r2SCAN predicts that MgCoO<sub>2</sub> (space group P4/mmm) (remark: not the ground state; doubtful: the run may have ended in a false, metastable or unconverged electronic or spin state) has a density of states within about 0.2 eV of the Fermi level of 0.447 states/eV per atom, a mean Fermi velocity of 1.852 10⁵ m/s, a spin polarisation near the Fermi level of -51.24 % and a largest spin moment on one atom of 2.522 μB.
r2SCAN predicts that W<sub>4</sub>Mo (space group Fmmm) (+0.8% uniaxial strain along [010]) has a density of states within about 0.2 eV of the Fermi level of 0.440 states/eV per atom, an energy relative to the unstrained cell of 1.168 meV/atom and a uniaxial stress, positive in tension of 3.081 GPa.
r2SCAN predicts that PtNi<sub>3</sub>Ge<sub>2</sub>Si<sub>2</sub> (space group Amm2) has a density of states within about 0.2 eV of the Fermi level of 0.273 states/eV per atom.
rVV10 gives TiSnO (space group P3m1) (on the lattice of HfSnO) a density of states within about 0.2 eV of the Fermi level of 1.013 states/eV per atom and a mean Fermi velocity of 2.646 10⁵ m/s.
HISS predicts that ZrTi<sub>3</sub>Ag<sub>4</sub> (space group P4mm) has a density of states within about 0.2 eV of the Fermi level of 0.445 states/eV per atom.
PBEsol+SOC predicts that Fe<sub>5</sub>Ir (space group Cmmm) has a density of states within about 0.2 eV of the Fermi level of 0.822 states/eV per atom, a largest spin moment on one atom of 2.597 μB and a largest orbital moment on one atom, in size of 0.086 μB.
LDA predicts that CoAlGe (space group P4/nmm) has a density of states within about 0.2 eV of the Fermi level of 0.551 states/eV per atom, a spin polarisation near the Fermi level of 9.55 % and a largest spin moment on one atom of 0.371 μB.
MS2 gives Ni2CuSi (space group I4/mmm) a density of states within about 0.2 eV of the Fermi level of 0.490 states/eV per atom and a mean Fermi velocity of 5.227 10⁵ m/s.
r2SCAN predicts that orthorhombic tungsten diphosphide (+4.5% shear strain between [010] and [100]) has a density of states within about 0.2 eV of the Fermi level of 0.166 states/eV per atom, a Drude plasma energy (mean over directions) of 2.329 eV, a resistivity times mean free path, ρλ (mean over directions) of 42.34 10⁻¹⁶ Ω m², an energy relative to the unstrained cell of 12.76 meV/atom and a shear stress of 6.122 GPa.
HSE06+D3(BJ) gives Na<sub>2</sub>Ga<sub>2</sub>STe<sub>3</sub> (space group P3m1) a density of states within about 0.2 eV of the Fermi level of 0.531 states/eV per atom.
TM gives MnGa (space group Cmcm) a density of states within about 0.2 eV of the Fermi level of 0.670 states/eV per atom, a mean Fermi velocity of 4.113 10⁵ m/s, a spin polarisation near the Fermi level of -34.40 % and a largest spin moment on one atom of 3.158 μB.
PBEsol+SOC predicts that Sc2TiN3 (space group P-3m1) has a density of states within about 0.2 eV of the Fermi level of 0.231 states/eV per atom.
PBEsol predicts that MnP-type nickel monogermanide has a density of states within about 0.2 eV of the Fermi level of 0.299 states/eV per atom.
BLYP gives TiIn (space group P2<sub>1</sub>/m) a density of states within about 0.2 eV of the Fermi level of 1.127 states/eV per atom.
BEEF-vdW predicts that Hf<sub>3</sub>Al<sub>2</sub>B<sub>4</sub> (space group R32) has a density of states within about 0.2 eV of the Fermi level of 0.138 states/eV per atom.
r2SCAN+rVV10 gives YZnNiGe<sub>2</sub> (space group I-4m2) a density of states within about 0.2 eV of the Fermi level of 0.221 states/eV per atom.
revTPSS gives RhCu<sub>3</sub> (space group Pmm2) a density of states within about 0.2 eV of the Fermi level of 0.687 states/eV per atom.
LDA predicts that MgTiPd2 (space group Fm-3m) (on the lattice of MgHfPd2) has a density of states within about 0.2 eV of the Fermi level of 0.938 states/eV per atom and a mean Fermi velocity of 3.563 10⁵ m/s.
WC gives Ge<sub>2</sub>Sn<sub>4</sub>SiC (space group Amm2) a density of states within about 0.2 eV of the Fermi level of 0.203 states/eV per atom.
SOGGA11 predicts that Rh<sub>2</sub>AgZn<sub>3</sub> (space group P4/mmm) has a density of states within about 0.2 eV of the Fermi level of 0.263 states/eV per atom.
r2SCAN predicts that cubic BaOsO<sub>3</sub> (at 8 GPa) has a density of states within about 0.2 eV of the Fermi level of 0.776 states/eV per atom.
r2SCAN predicts that SrYAl<sub>4</sub> (space group I-4m2) has a density of states within about 0.2 eV of the Fermi level of 0.620 states/eV per atom.
PBEsol predicts that VTaP<sub>2</sub> (space group P-3m1) has a density of states within about 0.2 eV of the Fermi level of 0.504 states/eV per atom, a mean Fermi velocity of 2.660 10⁵ m/s, a shear modulus (Hill average) of 121.3 GPa, a Young's modulus (Hill average) of 302.5 GPa, an elastic constant C11 of 269.0 GPa and an elastic constant C12 of 119.9 GPa.
r2SCAN+rVV10 gives InGa<sub>3</sub>PSb<sub>3</sub> (space group P3m1) (-1% uniaxial strain along [1-100]) a density of states within about 0.2 eV of the Fermi level of 0.065 states/eV per atom, an energy relative to the unstrained cell of 0.695 meV/atom and a uniaxial stress, positive in tension of -0.795 GPa.